DFT results

Crystal & Space group & Case & Theory & Surface energy [J/m2] \\
\hline
Zn2FeAl3O8 & R-3m & (01-12) surface, ending in half a plane of Al2O4 over Zn & r2SCAN+U & 1.4 \\